Computed values

DFT (r2SCAN) predicts that an O atom (bonded to 2 In and 2 Zn; 1.91 Å from the defect) at interstitial H (charge -1; as a hydroxyl; nearest metals Zn at 2.4 Å, In at 2.4 Å, Zn at 2.4 Å, In at 2.5 Å and Zn at 2.9 Å) in amorphous multicomponent oxide with In, Ga and Zn cations in a mole ratio of 5:1:6 (remark: not checked against measurements; a learned potential made the glass; the structure isn't a minimum in HSE06; it may ionize in a larger cell; metals trap two of the electrons, and in HSE06 such forms are almost never as stable as charge +1; without the cell's charged background, about 0.2 eV higher per unit of positive charge; with the core hole its sign may differ) has an O 1s BE shift (initial state only) vs. mean O BE of the defect-free film of 0.07 eV and an initial-state O 1s core-level shift (CLS) from the same atom's binding energy in the pristine structure of -0.01 eV.